First-principles data

Compound	Space group	System	Method	Remark	Result
Th$_{5}$PSe$_{4}$	I4/mmm, #139	-	r2SCAN	-	bulk modulus B 107 GPa
K$_{4}$ZnAs$_{2}$	R-3m, #166	(10-17)-oriented surface	r2SCAN+rVV10	-	surface energy σ 0.33 J m⁻²
HfSnO$_{4}$	Cmmm, #65	-	G0W0@r2SCAN (with r2SCAN's spin-orbit coupling added)	-	theoretical offset of the smallest direct gap above the band gap in G0W0 with SOC 0.00 eV
Li$_{3}$AsO$_{4}$	Pmn2$_{1}$, #31	-	HSE06	-	theoretical smallest direct band-gap energy E$_{g}$,dir 6.65 eV; theoretical fundamental gap including spin–orbit effects 6.51 eV
BaCu2Se2	I4/mmm	-	r2SCAN	-	theoretical density 6.52 g/cc; energy above the convex hull of competing phases 28 meV atom⁻¹; atomisation energy per atom 4.00 eV/atom
LiMnI$_{3}$	C2/m, #12	-	r2SCAN+U+rVV10	-	theoretical smallest direct band-gap energy E$_{g}$,dir 3.56 eV
Ga$_{2}$Si$_{3}$O$_{9}$	P6$_{3}$/mcm, #193	-	r2SCAN	-	formation energy per atom -2.42 eV/atom
defect chalcopyrite ZnGa$_{2}$Se$_{4}$	-	(100)-oriented surface	r2SCAN+rVV10	about 0.4 eV less on a face of like energy	EA (semi-local DFT) 4.58 eV; semilocal IP 6.65 eV